| Crystal | Case | Theory | Remark | Result |
|---|---|---|---|---|
| bare TiN(100) slab | reaction Y(MeCp)3 → C18H20Y* + H* (by C-H scission, on the surface's metal atoms; Y(MeCp)3 = tris(methylcyclopentadienyl)yttrium) at a full inhibitor layer of aniline (bound by aniline → C6H6N* + ½ H2; 4.5 per nm²), less one molecule per cell,, 1.78 nm² cell, gas at 10 Pa | transition-state theory on rev-vdW-DF2//r²SCAN+rVV10 | not checked against measurements; a higher saddle may lie on the way; no saddle was found; the products lie above the transition state; with estimated vibrations | log10 of the reaction probability per collision (250 °C) -15.4 |
| bare Cu(111) slab | reaction [C4H10Si]H* + Ru(EtCp)2 → [C4H10Si]Ru(EtCp)* + EtCpH (Ru(EtCp)2 = bis(ethylcyclopentadienyl)ruthenium) at a full inhibitor layer of butylsilane (bound by SiH3(nBu) → SiC4H11* + ½ H2; 6.1 per nm²), less one molecule per cell,, 1.48 nm² cell, gas at 10 Pa | transition-state theory on r²SCAN+rVV10 | not checked against measurements; from a constrained structure, not a true saddle; its electronic state is in doubt; with estimated vibrations | log10 of the prefactor of the reaction from the adsorbed state in s⁻¹ (250 °C) 13.9; log10 of the rate constant of the reaction from the adsorbed state in s⁻¹ (250 °C) -44.0 |
| a-HfO2 with 6.7 F/nm² | reaction HfCl4 → HfCl3* + Cl*, 1.19 nm² cell, gas at 10 Pa | transition-state theory on ωB97M-V//r²SCAN+rVV10 | r2SCAN+rVV10 missed its lab check on sticking probabilities; a lower path may exist; an unconfirmed saddle; includes a rearrangement of the surface; one patch of a glass that a learned potential made; the saddle may be that of another motion; the slab has a lower form; with estimated vibrations | Arrhenius activation energy of the reaction from the adsorbed state (250 °C) 0.55 eV; log10 of the rate constant of the reaction from the adsorbed state in s⁻¹ (250 °C) 7.5; log10 of the forward rate per site in s⁻¹, ignoring the reverse reaction (250 °C) 4.1 |
| bare Ru(0001) slab | reaction [C2H3O2]* + HfCp2Me2 → Me* + [C2H3O2]Hf(C5H5)2Me* (HfCp2Me2 = bis(cyclopentadienyl)dimethylhafnium) at a full inhibitor layer of acetic acid (bound by AcOH → C2H3O2* + ½ H2; 7.6 per nm²), less one molecule per cell,, 1.57 nm² cell | optB88-vdW//r²SCAN+rVV10 | not checked against measurements; an unconfirmed saddle | transition-state energy (relative to the separated reactants) 1.47 eV; activation barrier (from the adsorbed state) 2.11 eV |
| bare W(110) slab | reaction Hf(NMe2)4 → C8H23HfN4* + H* (by C-H scission; Hf(NMe2)4 = tetrakis(dimethylamido)hafnium) at a full inhibitor layer of (3-aminopropyl)triethoxysilane (bound by APTES → SiC7H18NO2* + C2H5O*; 1.3 per nm²), 1.48 nm² cell | rev-vdW-DF2//r²SCAN+rVV10 | not checked against measurements; a product has no bond to the surface, and might desorb; the reference layer relaxed to a lower form | reaction energy (from the separated reactants to the adsorbed products) 0.42 eV |
| amorphous SiO2 surface bearing 4.1 OH groups per nm² | reaction AlHMe2 → AlC2H6* + H* (AlHMe2 = hydridodimethylaluminium) at a full inhibitor layer of (dimethylamino)trimethylsilane (bound by SiMe3(NMe2) + H* → SiC3H9* + C2H7N; 2.8 per nm²), 1.45 nm² cell, gas at 10 Pa | transition-state theory on ωB97M-V//r²SCAN+rVV10 | not checked against measurements; one patch of a glass that a learned potential made; the slab has a lower form; with estimated vibrations | Arrhenius activation energy of the reaction from the adsorbed state (250 °C) 0.82 eV; log10 of the rate constant of the reaction from the adsorbed state in s⁻¹ (250 °C) 5.0; log10 of the reverse rate constant in s⁻¹ (250 °C) -9.2; log10 of the reaction probability per collision (250 °C) -6.1 |
| H-terminated Si(110) (one H per top-layer Si atom) | HfCl4 adsorbed, 1.25 nm² cell, gas at 10 Pa | transition-state theory on r²SCAN+rVV10 | not checked against measurements | log10 of the equilibrium fractional coverage by the intact molecule, ignoring reactions (250 °C) -9.5 |